DFT results

MgSb4Te7 in P-3m1, No. 164; r²SCAN+rVV10; conduction-band effective mass parallel to the ab plane: 0.38 m₀; electron effective mass along c: 1.2 m₀
Mg8RhIn2 in Immm, No. 71; r2SCAN meta-GGA; plasma energy: 5.20 eV; √⟨v_F²⟩: 8.68 ×10⁵ m/s; product of electrical resistivity ρ and carrier mean free path λ: 16.4 ×10⁻¹⁶ Ω m²; lowest Drude plasma frequency: 5.13 eV; maximum plasma frequency: 5.30 eV; ρλ product along the best axis: 15.8 ×10⁻¹⁶ Ω m²
Nb12GaSn3 in Pmmm, No. 47; r2SCAN meta-GGA; L* (CIELAB colour): 80; a*: 2; yellowness (b*): 1; chroma (C*ab): 2
Nb3Mo4 in I4/mmm, No. 139; r2SCAN meta-GGA; spectral width of the hyperbolic regime: 0.00 eV; mean ε2 over 800–2500 nm (interband only, no Drude term): 36
LuSn2 in Cmcm; r2SCAN meta-GGA; elastic constant C44: 42.1 GPa; elastic constant C55: 64.8 GPa; elastic constant C66: 39.0 GPa
Nb2V4Au3C3 in C2/c, No. 15; r2SCAN meta-GGA; 2p orbital population per C atom (occupied states): 3.3; C 2p-band center vs. EF (occupied states): -4.53 eV
V(BF4)F in C2/c, No. 15; r²SCAN+U; paramagnetic Curie–Weiss temperature: -8.7 K
Sr2Zn7 in R-3m, No. 166; r2SCAN meta-GGA; mean atomic volume: 20 Å³ per atom